When Nb5As4 [I4/m] is calculated with PBEsol, the net moment is 0.00 μB/atom.

We ran r2SCAN+D4 on Sb4As2Te3 [R-3m] and found that its net moment is 0.00 μB/atom.

We ran r2SCAN on Cd6GaCr16GeAsS31 [Cm] and found that its net moment is 0.86 μB/atom.

We ran r2SCAN on RbNdTa2O6 [Pm] (remark: 4f moments left out) and found that its net moment is 0.00 μB/atom.

When Ti3Si [P42/n] is calculated with PBEsol, the net moment is 0.00 μB/atom.

We ran r2SCAN on MgFeCu2 [P1] (remark: the magnetic order is undecided) and found that its net moment is 0.67 μB/atom.

When SrMo2SnAs6 [P-3m1] is calculated with r2SCAN, the net moment is 0.00 μB/atom.

We ran r2SCAN on Mg3Mn2N4 [C2/m] and found that its net moment is 0.00 μB/atom.